DFT results

compound & symmetry & case & functional & remark & formation enthalpy [eV] \\
\hline
MgZr$_2$Al & P4/mmm, no. 123 & neutral vacant Al site, supercell size: 36 atoms, reference: pure elements & DFT-r2SCAN & - & 3.28 \\
TaNb5Ir2 & P-4m2 & neutral Ir-on-Ta antisite, 32-atom cell, from the pure elements & DFT-HSE06 & doubtful: it includes the strain energy of another functional's geometry & 0.32 \\
Au$_3$Ag$_2$ & I4/mmm, no. 139 & neutral vacant Au site (next to 4 Ag and 8 Au), Ag-rich limit, 25-atom supercell & r²SCAN+SOC & doubtful: it includes the strain energy of another functional's geometry & 0.63 \\
TiPdPb & F-43m & neutral Pb vacancy, 24-atom cell, from the pure elements & DFT-HSE06 & doubtful: it includes the strain energy of another functional's geometry & 4.65 \\
Hf$_5$Ta$_2$C$_7$ & C2/m, no. 12 & neutral vacant C site (site 4 of 4), supercell size: 42 atoms, reference: pure elements & GAM & doubtful: it includes the strain energy of another functional's geometry & -0.24 \\
V$_{15}$Rh & Pm$\bar{3}$m, no. 221 & neutral Rh-on-vanadium antisite (site 2 of 4), Rh-rich limit, 32-atom supercell & MS-B86bl & doubtful: it includes the strain energy of another functional's geometry & -1.88 \\
Ag5Al7 & Pm & neutral C interstitial, 24-atom cell, Al-rich & DFT-PBEsol & - & 1.46 \\
Mg3MnN3 & Cmcm & neutral Mg vacancy (5-fold site), 28-atom cell, from the pure elements & DFT-r2SCAN & - & 3.31 \\
Zr$_3$Au$_2$In & P4/mmm, no. 123 & neutral vacant In site, supercell size: 24 atoms, reference: pure elements & DFT-PBEsol & - & 2.85 \\
Ba$_2$Sr$_7$ & P$\bar{3}$1m, no. 162 & neutral H at an interstitial site, Ba-rich limit, 27-atom supercell & r²SCAN+D3(BJ) & doubtful: the cells may be in different spin or electronic states, so their differences needn't come from the stated change & -2.32 \\
Ti$_3$GaC & Cmmm, no. 65 & neutral vacant C site, supercell size: 30 atoms, reference: pure elements & BEEF-vdW & doubtful: it includes the strain energy of another functional's geometry & 2.23 \\
MgZn$_2$Te$_3$ & Cmc2$_1$, no. 36 & neutral vacant Te site (site 3 of 3), supercell size: 24 atoms, reference: pure elements & DFT-PBEsol & - & 3.06 \\